At the r²SCAN+rVV10 on r²SCAN geometries level, one Li atom incorporated in the a-SiC:H network with 42% H (E_F = (E_VBM + E_CBM)/2) (remark: not checked against measurements; the glass is a bond-switching model) shows a q of the most stable charge state of 1 e.

At the DFT-r2SCAN level, an interstitial Li atom in a-SiOₓ (x = 1.5) (E_F = (E_VBM + E_CBM)/2) (remark: not checked against measurements; the glass is a bond-switching model) shows a q of the most stable charge state of 1 e.

At the HSE06 on r²SCAN geometries level, one Ga interstitial in phosphorus-doped silica glass with one P per eight Si (E_F = (E_VBM + E_CBM)/2) (remark: not checked against measurements; the glass is a bond-switching model) shows a q of the most stable charge state of 1 e.

According to PBEsol on r²SCAN geometries, an extra Ca atom in organosilicate glass (SiCOH) with CH₂ as a quarter of its bridges (E_F = (E_VBM + E_CBM)/2) (remark: not checked against measurements; the glass is a bond-switching model) has a q of the most stable charge state of 2 e.

According to PBEsol on r²SCAN geometries, an added La atom in a-TiO₂ (E_F = (E_VBM + E_CBM)/2) (remark: not checked against measurements; a learned potential made the glass) has a q of the most stable charge state of 3 e.

At the HSE06 on r²SCAN geometries level, the Ga vacancy at the Ga core of the 30° Shockley partial in gallium(III) arsenide (GaAs) in F-43m (Burgers vector 1/6⟨112⟩, line along ⟨110⟩, glide plane (111), core structure: glide set, with its core atoms paired along the line, one defect per 16.0 Å of line) (remark: not checked against measurements) shows an equilibrium charge state q at the dislocation core for E_F = E_VBM + E_g/2 of -1 e, an equilibrium charge state q in the bulk for E_F = E_VBM + E_g/2 of -2 e, a +3/+1 charge-state transition energy in the bulk crystal, away from the dislocation, referenced to the bulk valence band edge of 0.19 eV, a +1/-2 charge-state transition energy in the bulk crystal, away from the dislocation, referenced to the bulk valence band edge of 0.51 eV and a -2/-3 charge-state transition energy in the bulk crystal, away from the dislocation, referenced to the bulk valence band edge of 0.71 eV.

At the DD-PBE0 on r²SCAN geometries level, an additional Li atom in porous low-k organosilicate (SiCOH) containing two CH3 groups for every three Si (E_F = (E_VBM + E_CBM)/2) (remark: not checked against measurements; the glass is a bond-switching model) shows a q of the most stable charge state of 1 e.

At the HSE06 on r²SCAN geometries level, an interstitial Ru atom in a-SiOₓ (x = 1.5) (E_F = (E_VBM + E_CBM)/2) (remark: not checked against measurements; the glass is a bond-switching model) shows a q of the most stable charge state of 0.00 e.